Calculated properties

r2SCAN+rVV10 run on Sc-doped tetragonal (P42/nmc) HfO2 with Sc on 6.25% of cation sites and compensating vacancies on 1.56% of O sites, clamped to the polar phase's (111) plane at -3% biaxial strain, in its own lowest orientation, one quasi-random Hf30Sc2O63 cell (remark: the tetragonal cell is distorted, and is tetragonal only on average) finished: Bader charge of Sc (average) = 2.13 e, Bader charge of Hf (average) = 2.72 e, Bader charge of O (average) = -1.36 e
r2SCAN+rVV10 run on monoclinic (P21/c) ZrO2 with Sc on 6.25% of the cation sites, compensating vacancies on 1.56% of the O sites and uncompensated vacancies on 1.56% of the O sites, stress-free, one quasi-random Zr30Sc2O62 cell finished: Bader charge of Sc (average) = 2.11 e, Bader charge of Zr (average) = 2.64 e, Bader charge of O (average) = -1.34 e
r2SCAN+rVV10 run on antipolar orthorhombic (Pbca) ZrO2 with Sc on 6.25% of the cation sites and compensating vacancies on 1.56% of the O sites, clamped to the polar phase's (001) plane at -1% biaxial strain, in its own lowest orientation, one quasi-random Zr30Sc2O63 cell finished: Bader charge of Sc (average) = 2.11 e, Bader charge of Zr (average) = 2.69 e, Bader charge of O (average) = -1.35 e
r2SCAN+rVV10 run on Sc-doped monoclinic HfO2 (P21/c) with Sc on 18.8% of cation sites and charge-compensating vacancies on 4.69% of O sites, stress-free, one quasi-random Hf26Sc6O61 cell finished: Bader charge of Sc (average) = 2.11 e, Bader charge of Hf (average) = 2.71 e, Bader charge of O (average) = -1.36 e
r2SCAN+rVV10 run on antipolar orthorhombic Pbca HfO2 with a scandium cation fraction of 6.25% and a compensating oxygen-vacancy concentration of 1.56% of O sites, stress-free, one quasi-random Hf30Sc2O63 cell finished: Bader charge of Sc (average) = 2.11 e, Bader charge of Hf (average) = 2.73 e, Bader charge of O (average) = -1.37 e
r2SCAN+rVV10 run on polar orthorhombic (Pca21) ZrO2 with Sc on 6.25% of the cation sites and Ta on 6.25% of the cation sites, stress-free, one quasi-random Zr28Sc2Ta2O64 cell finished: Bader charge of Sc (average) = 2.14 e, Bader charge of Zr (average) = 2.69 e, Bader charge of Ta (average) = 3.04 e, Bader charge of O (average) = -1.34 e
r2SCAN+rVV10 run on antipolar orthorhombic Pbca Hf0.5Zr0.5O2 with a scandium cation fraction of 6.25% and a compensating oxygen-vacancy concentration of 1.56% of O sites, clamped to the polar phase's (001) plane at -3% biaxial strain, in its own lowest orientation, one quasi-random Hf15Zr15Sc2O63 cell finished: Bader charge of Sc (average) = 2.11 e, Bader charge of Hf (average) = 2.72 e, Bader charge of Zr (average) = 2.68 e, Bader charge of O (average) = -1.35 e
r2SCAN+rVV10 run on polar orthorhombic (Pca21) HfO2 with Sc on 6.25% of the cation sites and Nb on 6.25% of the cation sites, stress-free, one quasi-random Hf28Sc2Nb2O64 cell finished: Bader charge of Sc (average) = 2.13 e, Bader charge of Hf (average) = 2.73 e, Bader charge of Nb (average) = 2.88 e, Bader charge of O (average) = -1.35 e